First-principles data

single Cl adatom on bare CoSi2(111), ending in a Si-Co-Si trilayer; r2SCAN+rVV10; distance to the nearest Co atom (at the easiest hop's saddle): 2.29 Å; height above the clean surface's outermost atom (at the easiest hop's saddle): 1.68 Å; Bader charge (at the easiest hop's saddle): -0.54 e; magnitude of its Hirshfeld spin moment (at the easiest hop's saddle): 0.00 μB
the aqueous cleavage of the Si-H bond of SiH3-H by HF with H3O⁺, 3 further explicit waters, etchant at 1 mol/L, its parts already together, direct path with no adduct; ωB97M-V/C-PCM//B3LYP-D4 (remark: this method missed its lab check); Gibbs energy of the reactant complex relative to the separated reactants (25 °C): 35.6 kJ/mol; Gibbs energy of the transition state relative to the separated reactants (Si-F forms, Si-H breaks and 3 H transfers, 25 °C): 109.9 kJ/mol; Gibbs energy of the product complex relative to the separated reactants (25 °C): -52.7 kJ/mol
a free-standing (001) film of 6 cation layers cut from antipolar orthorhombic (Pbca) Hf0.5Zr0.5O2, indexed on a 10.0 × 5.2 × 5.1 Å cell, Hf and Zr in alternate planes, at +3% biaxial strain, bare; r2SCAN+rVV10 (remark: not checked against measurements; it may have no barrier to the lower form; only metastable); mean bond length of O bound to 2 cations (at the face with the lower vacuum level): 1.97 Å; mean Bader charge of O bound to 2 cations (at the face with the lower vacuum level): -1.22 e; mean bond length of O bound to 3 cations (at the face with the lower vacuum level): 2.13 Å; mean Bader charge of O bound to 3 cations (at the face with the lower vacuum level): -1.33 e; mean bond length of O bound to 4 cations (at the face with the lower vacuum level): 2.27 Å; mean Bader charge of O bound to 4 cations (at the face with the lower vacuum level): -1.39 e
reaction SiH3N(CH3)2* → N(CH3)2* + SiH3* on Ru/Si-terminated CsCl-type RuSi(110) precovered with 12.3 F per nm², surface cell area 0.97 nm²; harmonic transition-state theory on rev-vdW-DF2 (remark: this method missed its lab check on clean surfaces' barriers; the layer has a lower arrangement that the search missed; the surface itself rearranges; counts from the reactant's rearranged layer; the top may be too high, as its layer is in a higher form than the reactant's; may include a further rebuilding of the surface; only an estimate, as no saddle converged; may be too fast, as any rise to the separated fragments isn't counted); log10 of the reaction probability per collision from the gas (300 °C, if the layer doesn't block it): -48.0
amorphous In-Ga-Zn-O (In:Ga:Zn = 2:1:2), O atom (bonded to 1 In and 2 Ga at 1.83 to 2.09 Å), pristine structure from quench run 5; r2SCAN with semicore states (remark: such values missed their lab check; a learned potential made the glass); quadrupole coupling C_Q of ¹⁷O: 5.44 MHz
reaction Ni(tmeda)Cl2* + SiH3* → Ni(tmeda)Cl* + SiH3Cl* on Ni/Si-terminated NiSi(010) (axes b < a < c), tmeda: tetramethylethylenediamine; harmonic transition-state theory on optB88-vdW//rev-vdW-DF2 (remark: the same calculation in rev-vdW-DF2 missed its lab check on barriers; a pose with a barely broken bond is lower; the path may rise further; only an estimate, as no saddle converged); log10 of the forward rate constant in s⁻¹ (200 °C, per site at unit coverages): 9.0; log10 of the forward rate constant in s⁻¹ (300 °C, per site at unit coverages): 9.6; log10 of the forward rate constant in s⁻¹ (400 °C, per site at unit coverages): 10.0
aqueous-phase reaction of H2O2 with the zirconium silicate model cluster Zr(OSiH3)2(OH)–OSiH3 that breaks the Zr–O bond but preserves the O–O bond, with 3 extra explicit water molecules and 1 M etchant, route where the new group first attaches to the metal; ωB97M-V/C-PCM//B3LYP-D4 (remark: this method missed its lab check; includes the metal's uptake of water; the metal may hold too few waters; forms with a further bridge, which can be much lower, were left out); Gibbs energy of the reactant complex relative to the separated reactants (25 °C): -43.1 kJ/mol; Gibbs energy of the first transition state relative to the separated reactants (Zr-O forms, 25 °C): -2.1 kJ/mol; Gibbs energy of the first intermediate relative to the separated reactants (with the bond whole and a new group other than water on the metal, 25 °C): -33.0 kJ/mol; Gibbs energy of the second transition state relative to the separated reactants (2 H transfers, 25 °C): -11.4 kJ/mol; Gibbs energy of the second intermediate relative to the separated reactants (with the bond whole and a new group other than water on the metal, 25 °C): -35.2 kJ/mol; Gibbs energy of the third transition state relative to the separated reactants (2 H transfers, 25 °C): -21.8 kJ/mol
reaction Ni(iPr-dad)2* → Ni(CH3CH(CH2)NCHCHNCH(CH3)CH3)(iPr-dad)* + H* on Al-terminated NiAl(100), iPr-dad: 1,4-diisopropyl-1,4-diazabutadiene; r2SCAN+rVV10//rev-vdW-DF2 (remark: this method puts whole depositions too far uphill); reaction energy (each species adsorbed separately): -3.77 eV
MgZnSe2 in P-4m2, Cd on Zn's site, an ordered alloy; hybrid DFT (HSE06); only stable charge: 0.00 e
clean Ir(111) single-crystal surface, ordered monolayer of C6H6O (R-OH → RO* + ½ H2, R = phenyl); optB88-vdW on rev-vdW-DF2 geometries (remark: not checked against measurements; a thicker slab probably binds a little more strongly; a small difference, which magnifies errors); reaction energy per added molecule (on going from 4.49 to 5.24 per nm², negative if favourable): 0.4 eV
cleavage of the Si–O bond by aqueous HF2⁻ in the SiF3-OSiH3 cluster model of SiO2, plus 2 explicit H2O, etchant conc. 1 M, proceeding associatively; ωB97M-V/C-PCM//B3LYP-D4 (remark: this method missed its lab check; rough, as its top isn't a saddle); Gibbs energy barrier at 25 °C (largest rise from the reactants or any minimum reached first): 30.7 kJ/mol; log10 of the Eyring rate per bond in s⁻¹ (25 °C, 1 mol/L of etchant): 7.4
bare TiN(100), ordered monolayer of the phosphonic acid C12H24F3O3P (R-PO(OH)2 → RPO3H* + ½ H2, R = 12,12,12-trifluorododecyl), 3.2 molecules per nm², 2 per cell; r2SCAN+rVV10 on rev-vdW-DF2 geometries (remark: this kind of calculation missed its lab check; such changes were mostly too negative); change in work function on coating: 1.62 eV